formula, symmetry, case, theory, remark, result
Ba2MgTe2Cl2, I4/mmm, -, r²SCAN, -, mass per unit volume 4.076 g cm⁻³; ⟨d_NN⟩ 2.873 angstrom; length of lattice vector a 5.692 angstrom; unit-cell edge length c 15.72 angstrom; mean distance between the tellurium site and the 2 closest atoms 2.846 angstrom
ZrAuGa, P63mc, -, PET-OMat-S (machine-learned potential), -, Θ_D (elastic) 291.7 K
SrSnO3, C2/m, -, BLYP, doubtful: it includes the strain energy of another functional's geometry, formation energy per atom -2.11 eV/atom
Na3InI2Cl4, P-1, +1% biaxial strain parallel to (001), GGA-PBEsol, -, lowest ω_opt(Γ) (< 0 if imaginary) 32.66 cm⁻¹
CuIn3P2S2, P-4m2, -, GGA-PBEsol, -, K_0 70 GPa
ScLiO2, R-3m, -, LDA, -, directional harmonic mean hole mass ⟨1/m_h*⟩⁻¹ 1.107 m_0
Hf2VC2 (hafnium vanadium carbide), R-3m, -, HSE, without LO-TO splitting, highest optical phonon frequency at Γ 659 cm⁻¹
Sr4GeS5, I4/mmm, -, PET-OMAD-S (machine-learned potential), -, G_Hill 32.49 GPa; modulus of elasticity (Hill average) 81.32 GPa; elastic stiffness coefficient c11 96.42 GPa; elastic stiffness coefficient c12 48.32 GPa; elastic stiffness coefficient c13 19.53 GPa; elastic stiffness coefficient c33 123.5 GPa
Pd4AgGaP (palladium silver gallium phosphide), P4/mmm, -, r²SCAN, -, computed VBM–CBM gap 0.00 eV
Ti4S7O, P1, -, GGA-PBEsol, -, formation energy per atom -1.41 eV/atom
Si2CGe, P63mc, -1.5% biaxial strain in the (0001) plane, GFN1-xTB (tight binding), -, N(E) within ~0.2 eV of E_F 0.078 states/eV per atom; E(ε) − E(0) 5.552 meV per atom; average of the two in-plane principal stresses (tension taken as positive) -3.513 GPa
AuNiO2, R-3m, -, HISS, doubtful: the cell isn't fully relaxed, mean atomic volume 11.4 Å³ per atom
Ga6PNSb4, C222, -, LDA, -, N(E) within ~0.4 eV of E_F 0.194 states/eV per atom; excess enthalpy over a mechanical mixture of I-4m2 Ga3NSb2 and I-4m2 Ga3PSb2 -18.82 meV per atom
Ti6Al3CN2, Cm, -, GGA-PBEsol, -, mean atomic volume 13.1 Å³ per atom
MgCdSi2Sb4, I-4, -, Hartree-Fock, -, K_0 52 GPa
La-Ag-Al compound LaAg2Al2, I4/mmm, "(110)-plane biaxial strain: +1.5%, cell clamped out of plane", SCAN+rVV10, -, computed VBM–CBM gap 0.00 eV